Simulation summary

the first transition state in the aqueous cleavage of the Si-H bond of SiH2(GeH3)-H (a cluster model of SiGe) by OH⁻, 3 further explicit waters, etchant at 1 mol/L, associative path; at this point: Si-O forms; ωB97M-V/SMD//B3LYP-D4; Si-H Wiberg bond order (bond to the leaving group) 0.95; intrinsic atomic orbital charge on the central Si 0.48 e; intrinsic atomic orbital charge on the leaving H -0.15 e; Si-O Wiberg bond order (forming bond) 0.14
Si–O bond cleavage in Si(OH)3-OSiH3 (a cluster model of SiO2) by OH⁻ in aqueous solution, 2 additional explicit water molecules, 1 M etchant, associative mechanism; r²SCAN-D4/SMD//B3LYP-D4 (remark: this method missed its lab check); Gibbs energy of the reactant complex relative to the separated reactants (25 °C) -28.6 kJ/mol; Gibbs energy of the first transition state relative to the separated reactants (Si-O forms, 25 °C) 21.1 kJ/mol; Gibbs energy of the intermediate relative to the separated reactants (adduct, 25 °C) -5.3 kJ/mol; Gibbs energy of the second transition state relative to the separated reactants (Si-O breaks, 25 °C) 11.7 kJ/mol; Gibbs energy of the product complex relative to the separated reactants (25 °C) -36.6 kJ/mol
reduced-density amorphous InGaZnO4 (ρ = 4.75 g cm⁻³), O atom (bonded to 1 In and 2 Zn; 3.53 Å from the defect) at an O vacancy (charge +2; the missing O was bonded to 1 In, 1 Ga and 1 Zn; nearest metals In at 2.3 Å, Zn at 2.4 Å, Ga at 2.7 Å, Zn at 2.9 Å and Zn at 3.5 Å); r2SCAN (remark: such values missed their lab check; a learned potential made the glass; includes a lasting rearrangement of the glass); quadrupole coupling C_Q of ¹⁷O 4.09 MHz; field-gradient asymmetry η 0.68
SiO2 glass, reaction Si-O + HCl → Si-Cl + H-O of one molecule with one Si-O bond, in the product structure for one 1.62 Å bond of the attacked SiO4 unit, selected for low transition-state energy, the leaving O bridging 2 Si at an angle of 128°; r²SCAN+rVV10 (remark: a learned potential made the glass); Bader charge of the attacked Si 3.19 e; Bader charge of the leaving O -1.48 e; Bader charge of the molecule's Cl -0.74 e; Bader charge of the transferred H 0.67 e
B3-type Ga0.75Sc0.25N with La at 4.17% cation-site occupancy, zero stress, one Ga34Sc12La2N48 special quasirandom structure (SQS); PBEsol (remark: not checked against measurements); lattice constant a 4.628 Å
amorphous In-Ga-Zn oxide (In:Ga:Zn = 5:1:3), In atom (bonded to 4 O and 1 H; to 6 O without the defect; 1.74 Å from the defect) at interstitial H (charge -1; as H on metal; nearest metals Zn at 1.7 Å, In at 1.7 Å, Zn at 2.5 Å, In at 3.1 Å and In at 3.3 Å); LAK on r²SCAN geometries (remark: such values missed their lab check, which had only other elements; a learned potential made the glass; usually not the lowest form at this charge; the sign means little, as η is near 1); quadrupole coupling C_Q of ¹¹⁵In 306 MHz
iPr-amd adsorbed on Ni-terminated δ-Ni2Si(100) (axes b < a < c), iPr-amd: N,N'-diisopropylacetamidinate; RPBE//rev-vdW-DF2 (remark: the same calculation in rev-vdW-DF2 missed its lab check); formation energy (against CH4(g), NH3(g) and H2(g)) 8.36 eV
the aqueous equilibrium [Pt(H2O)4]²⁺ + C2H3N3 ⇌ [Pt(C2H3N3)(H2O)3]²⁺ + H2O, ligand, in any protonation state: 1,2,4-triazole; ωB97M-V/SMD//B3LYP-D4 with 12 explicit outer waters (remark: this method missed its lab check; the method's mean absolute error on like measurements is 1.8 log units); log10 of the binding constant at 25 °C 10.4; standard Gibbs energy of reaction at 25 °C -59.5 kJ/mol
Si2Ti in Fddd, No. 70, P randomly substituted for Si, Si-site fraction 9%, overall site fraction 6.2/100; PBEsol; root-mean-square displacement of the atoms from their lattice sites 0.04 Å; largest principal strain against the perfect crystal at equal volume (in any cell, uncertain by up to 2 points) 0.2 %
CCCHCHCC* → CCCHCCC* + H* on Al/Ir-terminated IrAl(110); optB88-vdW//rev-vdW-DF2 (remark: not checked against measurements); reaction energy (each species adsorbed separately) 0.92 eV
Ga/Cu(100) surface alloy with 0.25 ML Ga in the top layer; r²SCAN+rVV10 (remark: the added element's arrangement is assumed); d-band centre of top-layer Cu relative to the Fermi level -2.70 eV
dissociative electron attachment to gas-phase InHCl yielding InH⁻ + Cl; B2GP-PLYP-D3(BJ)//ωB97X-D3(BJ) (remark: not checked against measurements); thermochemical threshold energy at 0 K 2.41 eV
Ir(111)-(2×2)-O (θ = 1/4, fcc sites), surface O atom (bonded to 2 Ir, and to Ru of the adsorbate; 0.4 Å above the adsorbate-free surface's top heavy atom) beside the adsorbed product of the step RuCp2 → Ru(C5H5)* + C5H5*, 0.98 nm⁻² coverage; r²SCAN ΔSCF on r²SCAN+rVV10 geometries (remark: its lab check passed, but had no case like this; the product may have lower forms); core-level O 1s binding energy (from the Fermi level, calibrated to one measured line) 529.82 eV
H–Ge(100)(2×1) with one Ge–H bond per dimer atom, band of the C-H stretch of CH3 bonded to N (the higher in wavenumber of 2 such; 2 modes per cell) at the reacting site after the step Ge-H* + SiMe3(NMe2) → Ge-NMe2* + SiHMe3, supercell cross-section 1.3 nm²; PBEsol (remark: the product may have lower forms); mean length of the stretching bonds 1.108 Å
PSG with a 1:8 P:Si atomic ratio (modeled as Si32P4O74), one CH4 molecule, at the minimum-energy site of one simulation cell, centre 3.07 Å from the closest atom of the guest-free glass, closest contact H···O = 2.73 Å; rev-vdW-DF2 on r²SCAN+rVV10 geometries (remark: not checked against measurements; the glass is a bond-switching model); solution energy (from the free gas, negative if bound) -0.27 eV
fluorite-type CoSi2 in Fm-3m, No. 225, vacancy-mediated platinum diffusion on the cobalt sublattice, path: the lowest for long-range travel; PBEsol (remark: not checked against measurements); migration barrier 2.84 eV